Calculated properties

r2SCAN run on FeNi14Ru (space group Amm2, #38) finished: 3d orbital population per Fe atom (occupied states) = 6.6, centroid of the occupied Fe 3d PDOS (EF = 0) = -3.48 eV, 3d orbital population per Ni atom (occupied states) = 8.8, centroid of the occupied Ni 3d PDOS (EF = 0) = -2.35 eV, 4d orbital population per Ru atom (occupied states) = 7.5, centroid of the occupied Ru 4d PDOS (EF = 0) = -3.08 eV